{"compound": "SiO2 on Si(001) under 1.5% biaxial tension", "system": "Si atom (bonded to 1 O at 1.66 Å and 2 Si at 2.38 Å; 1.5 Å from the defect's centre; 0.9 Å into the Si from the interface) at an O vacancy (charge 0; 0.3 Å into the Si from the interface) in a stack", "method": "r²SCAN ΔSCF on HSE06 geometries", "remark": "atoms' shifts narrowly missed their lab check; one small model of the interface; the frozen core made Si's shifts 12% too large in test molecules", "binding-energy shift of the Si 2p photoemission line from its mean position in the defect-free Si interior [eV]": 1.16}